First-principles data

compound	space group	case	functional	remark	result
ZnGa$_{2}$O$_{4}$ spinel	-	-	GGA-PBEsol	-	volume 10.4 Å³ per atom
PtCu	#99	uniaxial strain ε = -4.5% along [100]	LDA	-	theoretical band gap 0.00 eV
HfPd$_{2}$Te$_{4}$Se$_{2}$	#156	(0001)-plane biaxial strain: +0.8%	vdW-DF-cx	-	density of states within about 0.2 eV of the Fermi level 0.487 states/eV per atom
ZrTiCu$_{2}$	#51	-	PET-OMat-S (machine-learned potential)	without LO-TO splitting	highest zone-center phonon 239 cm⁻¹